Computed values

| crystal | system | method | remark | result |
|---|---|---|---|---|
| amorphous In-Ga-Zn-O (In:Ga:Zn = 2:1:2) | O atom (bonded to 2 In and 1 Zn; 2.90 Å from the defect) at interstitial H (charge +1; as a hydroxyl; nearest metals Zn at 2.4 Å, In at 2.7 Å, In at 2.7 Å, In at 2.8 Å and Zn at 2.9 Å) | r²SCAN | such values missed their lab check; a learned potential made the glass | ¹⁷O quadrupole coupling constant (C_Q) 4.09 MHz; EFG tensor asymmetry 0.61 |
| amorphous In-Ga-Zn-O (In:Ga:Zn = 1:1:4) | O atom (bonded to 1 In, 1 Ga and 1 Zn; to 1 In, 2 Ga and 1 Zn without the defect; 2.70 Å from the defect) at an O vacancy (charge 0; the missing O was bonded to 1 In and 2 Zn; nearest metals Zn at 1.6 Å, Zn at 1.7 Å, In at 1.8 Å, Zn at 2.8 Å and In at 3.0 Å) | r²SCAN | such values missed their lab check; a learned potential made the glass | ¹⁷O quadrupole coupling constant (C_Q) 4.19 MHz; EFG tensor asymmetry 0.76 |
| amorphous In-Ga-Zn oxide (In:Ga:Zn = 4:1:1) | O atom (bonded to 2 In, 1 Ga and 1 Zn at 1.94 to 2.22 Å), defect-free, quenched sample 7 | LAK on r2SCAN geometries | such values missed their lab check; a learned potential made the glass; the sign means little, as η is near 1 | ¹⁷O quadrupole coupling constant (C_Q) -2.71 MHz |
| amorphous In-Ga-Zn-O (In:Ga:Zn = 2:3:1) | O atom (bonded to 2 In and 2 Zn; 2.91 Å from the defect) at an O vacancy (charge 0; the missing O was bonded to 3 In; nearest metals In at 1.8 Å, In at 2.0 Å, In at 2.5 Å, Zn at 3.4 Å and Ga at 3.5 Å) | r²SCAN | such values missed their lab check; a learned potential made the glass | ¹⁷O quadrupole coupling constant (C_Q) 2.54 MHz; EFG tensor asymmetry 0.20 |
| a-GaZnO (Ga:Zn = 5:1) | O atom (bonded to 3 Ga and 1 Zn; to 2 Ga and 1 Zn without the defect; 2.22 Å from the defect) at an O vacancy holding one H (charge +1; as H on metal; the missing O was bonded to 3 Ga; nearest metals Ga at 1.6 Å, Ga at 1.9 Å, Ga at 2.3 Å, Ga at 3.2 Å and Ga at 3.6 Å) | r²SCAN | such values missed their lab check; a learned potential made the glass; includes a lasting rearrangement of the glass | ¹⁷O quadrupole coupling constant (C_Q) 4.14 MHz; EFG tensor asymmetry 0.42 |
| a-GaZnO (Ga:Zn = 1:1) | O atom (neighbours Ga at 1.87 Å (which has 4 O), Ga at 1.93 Å (3 O), Zn at 2.10 Å (4 O); 2.94 Å from the defect) at an O vacancy (charge 0; the missing O was bonded to 2 Ga and 1 Zn; nearest metals Ga at 1.2 Å, Ga at 1.6 Å, Zn at 2.1 Å, Zn at 2.8 Å and Ga at 3.2 Å) | LAK on r2SCAN geometries | such values missed their lab check; a learned potential made the glass | ¹⁷O quadrupole coupling constant (C_Q) 3.74 MHz; EFG tensor asymmetry 0.72 |
| amorphous In-Ga-Zn-O (In:Ga:Zn = 3:1:2) | O atom (of a hydroxyl; neighbours Zn at 2.08 Å (which has 5 O), In at 2.16 Å (6 O); H at 0.976 Å; 0.98 Å from the defect) at interstitial H (charge +1; as a hydroxyl; nearest metals In at 2.4 Å, In at 2.4 Å, Ga at 2.4 Å, Zn at 2.6 Å and Zn at 3.2 Å) | r²SCAN | such values missed their lab check; a learned potential made the glass; the sign means little, as η is near 1 | ¹⁷O quadrupole coupling constant (C_Q) 5.92 MHz; EFG tensor asymmetry 0.96 |
| amorphous In-Ga-Zn-O (In:Ga:Zn = 3:1:1) | O atom (bonded to 3 In and 1 Zn at 1.99 to 2.37 Å), defect-free, quenched sample 5 | LAK on r2SCAN geometries | such values missed their lab check; a learned potential made the glass | ¹⁷O quadrupole coupling constant (C_Q) -2.63 MHz |
| amorphous In-Ga-Zn-O (In:Ga:Zn = 2:1:1) | O atom (bonded to 1 In, 2 Ga and 1 Zn; to 2 In and 2 Ga without the defect; 2.81 Å from the defect) at two interstitial H from a split H2 (charge 0; as one H on metal and a hydroxyl; the metals nearest to either H are In at 1.7 Å, Zn at 2.5 Å, Ga at 2.6 Å, In at 2.6 Å and Ga at 3.0 Å) | HSE06 on r2SCAN geometries | such values missed their lab check; a learned potential made the glass; the structure isn't a minimum in HSE06 | ¹⁷O quadrupole coupling constant (C_Q) 3.66 MHz |
| amorphous In-Ga oxide (In:Ga = 1:5) | O atom (bonded to 3 Ga; 3.45 Å from the defect) at interstitial H (charge -1; as H on metal; nearest metals Ga at 1.5 Å, Ga at 2.7 Å, Ga at 2.8 Å, Ga at 2.9 Å and Ga at 3.1 Å) | LAK on r2SCAN geometries | such values missed their lab check; a learned potential made the glass; usually not the lowest form at this charge | ¹⁷O quadrupole coupling constant (C_Q) 4.58 MHz |
| a-InZnO (In:Zn = 1:3) | O atom (bonded to 1 In and 3 Zn; 2.76 Å from the defect) at interstitial H (charge -1; as H on metal; nearest metals In at 1.8 Å, Zn at 2.5 Å, Zn at 2.6 Å, Zn at 2.7 Å and Zn at 3.2 Å) | HSE06 on r2SCAN geometries | such values missed their lab check; a learned potential made the glass; usually not the lowest form at this charge | ¹⁷O quadrupole coupling constant (C_Q) 1.46 MHz |
| amorphous In-Ga-Zn-O (In:Ga:Zn = 1:1:2) | O atom (bonded to 1 In and 3 Zn; 3.53 Å from the defect) at an O vacancy (charge 0; the missing O was bonded to 2 In and 2 Zn; nearest metals Zn at 1.6 Å, In at 1.9 Å, In at 2.4 Å, Zn at 2.6 Å and Ga at 3.3 Å) | HSE06 on r2SCAN geometries | such values missed their lab check; a learned potential made the glass | ¹⁷O quadrupole coupling constant (C_Q) 2.96 MHz |